Computed values

Crystal; Symmetry; Method; Band gap by HSE06 with spin-orbit coupling [eV]; Inversion energy by HSE06 (negative if inverted) [eV]
Sb3Te2S; P-3m1, #164; HSE06 with spin-orbit coupling; 0.09; -0.32
Bi2GeTe4; R-3m; HSE06 with spin-orbit coupling; 0.05; 0.05
AgHg2GaSe4; I-42m; HSE06 with spin-orbit coupling; 0.51; 0.51